Computed values

Task: estimate the HSE06 result for the (100) surface of LaPdSn2 (Cmcm) (11.2 Å film) (remark: doubtful: it includes the strain energy of another functional's geometry).
Answer: surface formation energy 1.0 J m⁻²

Task: estimate the BEEF-vdW result for CoCuInBi (Pmc21).
Answer: electronic density of states near the Fermi level (within about 0.2 eV) 0.714 states/eV per atom

Task: estimate the r2SCAN result for SrCu3Ge2 (C2/m).
Answer: a-axis length 15.72 Å, length of lattice vector b 4.072 Å, lattice parameter c 7.253 Å, mass per unit volume 6.639 g/cm^3, average distance from each atom to its closest neighbor 2.557 Å and angle between the a and c axes of the conventional cell 114.1 deg

Task: estimate the r2SCAN result for the (100) surface of Rb2TiCl4Br2 (I4/mmm) (3.6 Å film).
Answer: IP 6.9 eV

Q: What does PBEsol+DMFT give for Ni2Rh2Pd (Immm)?
A: The largest long-lived d-shell local moment in the paramagnetic state is 0.322 μB, the largest unscreened (instantaneous) d-shell local moment is 1.300 μB and the quasiparticle mass enhancement factor m*/mb is 1.726.

Q: What does r²SCAN+D3(BJ)-ATM+SOC give for the (100) surface of HfPdCuSi2 (I-4m2) (3.8 Å film)?
A: The electronic density of states near the Fermi level (within about 0.2 eV) is 0.500 states/eV per atom.

Task: estimate the optB88-vdW result for La3Ni8Au (Cm).
Answer: electronic density of states near the Fermi level (within about 0.4 eV) 0.686 states/eV per atom

Task: estimate the HSE06 result for the (001) surface of ferrous niobate (C2/m) (17.9 Å film).
Answer: highest spin moment of any atom 3.553 μB

Q: What does r²SCAN+rVV10 give for a two-dimensional crystal of MoSSe (Pnnm) (3 layers)?
A: The EA is 4.2 eV.

Q: What does r²SCAN+D3(BJ) give for ordered Hf0.75Zr0.25Se0.25Te1.75 (Cm)?
A: The electronic density of states near the Fermi level (within about 0.4 eV) is 0.205 states/eV per atom.

Q: What does SevenNet-0 (machine-learned potential) give for the (100) surface of Sc2MoSi2 (P4/mbm) (13.3 Å film)?
A: The surface formation energy is 1.9 J m⁻².

Task: estimate the r2SCAN result for the (110) surface of Co7Ga3 (C2/m) (7.6 Å film).
Answer: calculated energy band gap 0.0 eV

Task: estimate the HSE06 result for W (Im-3m).
Answer: electronic density of states near the Fermi level (within about 0.4 eV) 0.341 states/eV per atom

Task: estimate the PBEsol result for the (100) surface of YZrGe (P4/nmm) (8.3 Å film).
Answer: electronic density of states near the Fermi level (within about 0.2 eV) 1.041 states/eV per atom

Q: What does HSE06 give for the (100) surface of LaSc2Rh9 (C2/m) (4.2 Å film)?
A: The electronic density of states near the Fermi level (within about 0.2 eV) is 0.743 states/eV per atom.

Q: What does PET-OMat-S+D3(BJ) (machine-learned potential) give for a neutral missing Al atom (site 1 of 2) in ordered In0.25Al0.75N (Amm2) (32-atom cell, from the pure elements)?
A: The formation energy E_f is 9.2 eV.

Q: What does r²SCAN+D3(BJ) give for a two-dimensional crystal of V3S2 (I4/mmm) (1 layer)?
A: The WF is 4.4 eV.

Task: estimate the PET-OMAD-S (machine-learned potential) result for Ti2Ta2C3 (C2/m).
Answer: incompressibility 215 GPa

Q: What does HSE06 give for Pb substituting for Zr in ZrGeO4 (C2/c) (1 in 4)?
A: The calculated widest DOS gap near the Fermi level EF is 3.232 eV and the calculated energy gap between occupied and unoccupied states is 3.232 eV.

Q: What does r²SCAN+rVV10 give for substitutional In on the Al site in YGaAl2 (P4/mmm) (1 in 16)?
A: The substitution energy E_sub is 0.0 eV.

Task: estimate the HSE06 result for ordered PdSnTe3.5Se0.5 (P1) (remark: doubtful: it includes the strain energy of another functional's geometry).
Answer: ΔEf -0.2 eV/atom

Q: What does SCAN+rVV10 give for substitutional W on the Mn site in Heusler MnCo2Si (Fm-3m) (1 in 8) (remark: doubtful: it includes the strain energy of another functional's geometry)?
A: The substitution energy E_sub is 1.3 eV.

Q: What does r2SCAN give for substitutional Bi on the S site in Rb2Pt3S4 (Fmmm) (1 in 16)?
A: The total spin magnetic moment of the cell is 1 μB and the highest spin moment of any atom is 0.155 μB.

Q: What does r²SCAN+D3(BJ)-ATM give for CsK2Li3Se3O12 (Imm2)?
A: The average electron effective mass is 0.62 m0.

Task: estimate the BEEF-vdW result for a two-dimensional crystal of NiTa2S6 (C2/m) (2 layers).
Answer: electronic density of states near the Fermi level (within about 0.2 eV) 0.154 states/eV per atom

Task: estimate the GW (G₀W₀@r²SCAN) result for Na4H8InBO8Cl2 (P-4m2).
Answer: calculated energy band gap 6.9 eV

Task: estimate the r2SCAN result for the (100) surface of V4Ru4Ni5 (I4/m) (9.2 Å film).
Answer: surface formation energy 3.0 J m⁻²

Task: estimate the r2SCAN result for TiPd2Zn (I4/mmm).
Answer: a-axis length 3.953 Å and lattice parameter c 7.441 Å

Q: What does SevenNet-0 (machine-learned potential) give for molybdenum (Im-3m)?
A: The longitudinal sound velocity vl (polycrystalline) is 5.219 km s⁻¹, the aggregate shear-wave velocity VS is 1.262 km s⁻¹ and the θD from elastic constants is 170.7 K.
In the lab, it shows a longitudinal speed of sound of 6475 m/s (293 K), a transverse speed of sound of 3.4 km/s (293 K) and a Debye temperature of 380 K (approximate value).

Task: estimate the HSE06 result for a neutral missing vanadium atom (site 1 of 2) in V3Mo5N8 (P2/m) (32-atom cell).
Answer: electronic density of states near the Fermi level (within about 0.4 eV) 0.207 states/eV per atom, spin polarisation near the Fermi level -7.40 %, total spin magnetic moment of the cell 0.422 μB and highest spin moment of any atom 1.713 μB

Task: estimate the r2SCAN result for Zr2NiGeSi (C2/m).
Answer: electronic density of states near the Fermi level (within about 0.4 eV) 0.510 states/eV per atom, G_Hill 72.42 GPa, Young's modulus (Voigt–Reuss–Hill average) 188.3 GPa, ν_VRH 0.300, longitudinal sound velocity vl (polycrystalline) 6.048 km s⁻¹ and aggregate shear-wave velocity VS 3.233 km s⁻¹

Q: What does r²SCAN+D3(BJ)-ATM give for the (001) surface of Al2VO5 (Cmcm) (9.6 Å film)?
A: The calculated energy band gap is 1.2 eV.